Task: estimate the rev-vdW-DF2 result for InBi in P-6m2, no. 187 (+1% uniaxial strain along [0001]) (remark: doubtful: the k-mesh, or the interpolation on it, may be too coarse).
Answer: average DOS within approximately ±0.2 eV of the Fermi level 0.540 states/eV per atom

Q: What does DFT (r2SCAN) give for TaPd6Zn in P4/mmm (at 9 GPa) (remark: doubtful)?
A: The average DOS within approximately ±0.2 eV of the Fermi level is 0.352 states/eV per atom.

Q: What does N12-SX give for 1T-NbSe2?
A: The average DOS within approximately ±0.2 eV of the Fermi level is 0.436 states/eV per atom and the average Fermi velocity is 6.219 10⁵ m/s.

Q: What does r²SCAN+rVV10 give for MnTe2 in R-3m?
A: The average DOS within approximately ±0.2 eV of the Fermi level is 0.423 states/eV per atom, the spin polarization near the Fermi level is 64.30 % and the largest local spin magnetic moment μ_spin is 3.663 Bohr magnetons.
Experiment gives MnTe2 (cubic, Pa-3) an ordered moment of 5 μB (for Mn, 4.2 K).

Q: What does DFT (PBEsol) give for BaHgIn in P6_3/mmc, no. 194 (remark: doubtful)?
A: The average DOS within approximately ±0.2 eV of the Fermi level is 0.603 states/eV per atom.

Q: What does HISS give for Ba2PtAl in R3m, no. 160?
A: The average DOS within approximately ±0.2 eV of the Fermi level is 0.918 states/eV per atom and the average Fermi velocity is 3.173 10⁵ m/s.

Task: estimate the DFT (PBEsol) result for Cu5SnSi in P4/mmm (-3% uniaxial strain along [110], other dimensions held).
Answer: average DOS within approximately ±0.2 eV of the Fermi level 0.275 states/eV per atom, strain-induced change in total energy 7.647 meV/atom and longitudinal stress in uniaxial tension (+) or compression (−) -5.893 GPa

Q: What does DFT (PBEsol) give for NaZnSb in P4/nmm (+3% biaxial strain in the (001) plane, other dimensions held)?
A: The average DOS within approximately ±0.2 eV of the Fermi level is 0.163 states/eV per atom, the strain-induced change in total energy is 9.892 meV/atom and the average in-plane stress (σxx + σyy)/2 (tensile > 0) is 2.236 GPa.

Q: What does r²SCAN+SOC give for MoB in I4_1/amd, no. 141 (at 2 GPa)?
A: The average DOS within approximately ±0.2 eV of the Fermi level is 0.310 states/eV per atom.

Task: estimate the hybrid DFT (HSE06) result for Y2Co2In in P4/mbm, no. 127 (remark: doubtful).
Answer: average DOS within approximately ±0.2 eV of the Fermi level 0.492 states/eV per atom, spin polarization near the Fermi level -5.80 % and largest local spin magnetic moment μ_spin 1.658 Bohr magnetons

Task: estimate the DFT-LDA result for AgPd2Zn in Fm-3m, no. 225 (on the lattice of MgPd2Zn).
Answer: average DOS within approximately ±0.2 eV of the Fermi level 0.189 states/eV per atom and average Fermi velocity 9.426 10⁵ m/s

Q: What does DFT-LDA give for Fe2Rh3Pt2Ni in Pmm2, no. 25 (remark: doubtful)?
A: The average DOS within approximately ±0.2 eV of the Fermi level is 1.527 states/eV per atom.

Q: What does vdW-DF-cx give for CrPt2Sn in Fm-3m, no. 225 (remark: not the ground state)?
A: The average DOS within approximately ±0.2 eV of the Fermi level is 0.609 states/eV per atom, the average Fermi velocity is 5.271 10⁵ m/s, the spin polarization near the Fermi level is 28.16 % and the largest local spin magnetic moment μ_spin is 3.256 Bohr magnetons.

Q: What does WC give for Ba2PdNiSb2 in P-6m2, no. 187?
A: The average DOS within approximately ±0.2 eV of the Fermi level is 0.843 states/eV per atom, the spin polarization near the Fermi level is -17.28 % and the largest local spin magnetic moment μ_spin is 0.273 Bohr magnetons.

Q: What does GFN1-xTB (tight binding) give for Ti3S4SeTe in P3m1, no. 156 (at 2 GPa) (remark: doubtful: it relaxed to a cell whose proportions differ from the given one's by over 8%)?
A: The average DOS within approximately ±0.2 eV of the Fermi level is 1.778 states/eV per atom.

Task: estimate the DFT-LDA result for CoAu5 in P4/mmm, no. 123 (+1.5% biaxial strain in the (001) plane).
Answer: average DOS within approximately ±0.2 eV of the Fermi level 0.807 states/eV per atom, spin polarization near the Fermi level -65.50 %, largest local spin magnetic moment μ_spin 1.638 Bohr magnetons, orbital magnetic moment of the most magnetic element 0.059 Bohr magnetons, strain-induced change in total energy 2.613 meV/atom and average in-plane stress (σxx + σyy)/2 (tensile > 0) 1.660 GPa

Task: estimate the DFT (r2SCAN) result for RuSe2 in P6_3/mmc, no. 194.
Answer: average DOS within approximately ±0.2 eV of the Fermi level 0.845 states/eV per atom

Q: What does SOGGA11 give for W2CrMn in Fm-3m, no. 225?
A: The average DOS within approximately ±0.2 eV of the Fermi level is 0.894 states/eV per atom, the average Fermi velocity is 3.083 10⁵ m/s, the elastic modulus C12 is 181.3 GPa and the elastic modulus C44 is 98.66 GPa.

Q: What does DFT-LDA give for In3Se4 in R-3m, no. 166 (-3.6% uniaxial strain along [1-100], other dimensions held)?
A: The average DOS within approximately ±0.2 eV of the Fermi level is 0.162 states/eV per atom.

Q: What does hybrid DFT (HSE06) give for YPt2B2 in Fddd, no. 70?
A: The average DOS within approximately ±0.2 eV of the Fermi level is 0.321 states/eV per atom.

Task: estimate the DFT (PBEsol) result for CoPd3Ni in Cm, no. 8.
Answer: average DOS within approximately ±0.2 eV of the Fermi level 1.194 states/eV per atom, spin polarization near the Fermi level -76.09 % and largest local spin magnetic moment μ_spin 2.009 Bohr magnetons

Q: What does WC give for Pd2CdIn5 in Amm2, no. 38 (at 1 GPa)?
A: The average DOS within approximately ±0.2 eV of the Fermi level is 0.343 states/eV per atom.

Q: What does hybrid DFT (HSE06) give for CdCu2O3 in Cmmm, no. 65?
A: The average DOS within approximately ±0.2 eV of the Fermi level is 0.233 states/eV per atom.

Q: What does vdW-DF-C09 give for MnFe3Co in I4mm (on the lattice of MnFe3Pt)?
A: The average DOS within approximately ±0.2 eV of the Fermi level is 0.861 states/eV per atom, the spin polarization near the Fermi level is 53.64 % and the largest local spin magnetic moment μ_spin is 2.692 Bohr magnetons.